Simulation summary

## CuInP2S6-type monolayer of CuBiP2S6 in its polar form, the polar form is taken with its dipole pointing up, in an applied vertical field D/ε0, positive upward, atoms held fixed, steps are vacuum above minus below, without the applied field's own drop
HSE06 on r2SCAN+rVV10 geometries results
remark: not checked against measurements
potential step ΔV under a vertical field of -2 V/nm: -751.5 mV
potential step ΔV under a vertical field of 0 V/nm: 283.9 mV
potential step ΔV under a vertical field of 2 V/nm: 1319.3 mV

## CuInP2S6-type monolayer of CuGaP2S6 in its polar form, the polar form is taken with its dipole pointing up, in an applied vertical field D/ε0, positive upward, atoms held fixed, steps are vacuum above minus below, without the applied field's own drop
HSE06 on r2SCAN+rVV10 geometries results
remark: not checked against measurements
potential step ΔV under a vertical field of -2 V/nm: -519.3 mV
potential step ΔV under a vertical field of 0 V/nm: 479.2 mV
potential step ΔV under a vertical field of 2 V/nm: 1477.1 mV